Computed values

With r²SCAN+D3(BJ), we obtain for a 2D form of monoclinic SnPtS<sub>2</sub>Se<sub>2</sub> (P2/m) (1L) an ionization potential of 6.25 eV.
Calculations on a neutral missing S atom (next to 5 Bi and 1 Sb) in a sheet of Bi<sub>3</sub>SbS<sub>3</sub>Te<sub>3</sub> (supercell size: 20 atoms) with DFT-PBE (remark: doubtful) yield an ionization potential of 4.79 eV.
Calculations on the orthorhombic InGaP<sub>2</sub>(100) surface (Pmn2<sub>1</sub>) (film 8.0 angstroms in thickness) with PBE+D3(BJ) yield an ionization potential of 5.31 eV.
With PBEsol+U, we obtain for the (100) surface of HfTiO4 (Pmn21) (3.9 Å film) an ionization potential of 7.47 eV.
With DFT-PBE, we obtain for the (100) surface of SnGeO4 (Pmn21) (6.1 Å film) an ionization potential of 7.41 eV.
With HSE06@PBE, we obtain for a sheet of InGaSeTe (P3m1) (1 layer) (remark: doubtful) an ionization potential of 5.23 eV.
With DFT-PBEsol, we obtain for a (11-20) surface slab of InN (roughly 7 Å in thickness, outermost In sites occupied by Al) an ionization potential of 5.54 eV.
When CdSe (phase not stated) is measured, the ionisation energy is 6.62 eV (single crystal, (110) face, 1x1 surface). With PBE0@PBE, we obtain for the zinc blende CdSe(110) surface (film 8.6 angstroms in thickness) an ionization potential of 6.64 eV.
Calculations on the trigonal InGaSb<sub>2</sub>(11-20) surface (P3m1) (film 4.5 angstroms in thickness) with DFT-r2SCAN yield an ionization potential of 5.24 eV.
With DFT-r2SCAN, we obtain for the trigonal InGaPSb(11-20) surface (P3m1) (film 8.5 angstroms in thickness) an ionization potential of 5.05 eV.
With DFT (LDA), we obtain for a sheet of WSSe (Cm) (2 layers) (remark: doubtful) an ionization potential of 5.34 eV.
With DFT-PBE, we obtain for the (100) surface of InAgTe2 (P-421m) (14.7 Å film) an ionization potential of 5.11 eV.
With DFT-PBEsol, we obtain for a sheet of CdGeBr2Cl4 an ionization potential of 7.32 eV.
With DFT-PBE, we obtain for the B3 MgTe(110) surface (film 6.9 angstroms in thickness) an ionization potential of 5.68 eV.
With r²SCAN+rVV10, we obtain for the zinc blende ScN(110) surface (film 10.3 angstroms in thickness) an ionization potential of 3.78 eV.
With PBEsol+D3, we obtain for the rhombohedral ZnHgSeTe(11-20) surface (R3m) (film 6.4 angstroms in thickness) an ionization potential of 5.28 eV.
With revPBE+D3(BJ), we obtain for the orthorhombic BeZn<sub>2</sub>S<sub>2</sub>Se(010) surface (Imm2) (film 22.2 angstroms in thickness) an ionization potential of 5.70 eV.
Calculations on a 2D form of monoclinic BiInTe<sub>3</sub> (C2/m) (N = 2 layers) with PBEsol+D3(BJ) (remark: doubtful: the cells may differ in a second way, such as a distortion that only some of them made, so their differences needn't come from the stated change) yield an ionization potential of 5.24 eV.
Calculations on a 2D form of monoclinic HfSeS (Cm) (1L) with PBE+D3(BJ) yield an ionization potential of 5.84 eV.
With DFT-PBE, we obtain for the orthorhombic Pb<sub>3</sub>HgSeTe<sub>3</sub>(010) surface (Amm2) (film 12.1 angstroms in thickness) an ionization potential of 4.66 eV.
Calculations on the monoclinic LaYO<sub>3</sub>(001) surface (C2/m) (film 11.4 angstroms in thickness) with vdW-DF-C09 yield an ionization potential of 4.93 eV.
With DFT-PBEsol, we obtain for a neutral missing S atom in a sheet of InS (supercell size: 36 atoms) (remark: doubtful) an ionization potential of 5.96 eV.
With PBE+D3, we obtain for a 2D form of tetragonal LaOBiS<sub>2</sub> (1L) an ionization potential of 5.26 eV.
With DFT-PBE, we obtain for the orthorhombic MgZn<sub>3</sub>O<sub>4</sub>(010) surface (Amm2) (film 11.9 angstroms in thickness) an ionization potential of 5.90 eV.